First-principles data

At the r2SCAN+rVV10 level, Au2SnO4 (Amm2) shows a calculated density of 9.51 g/cm^3, a decomposition energy ΔE_d (compound minus competing phases) of 80 meV/atom and a crystal binding energy relative to isolated atoms of 4.05 eV atom⁻¹.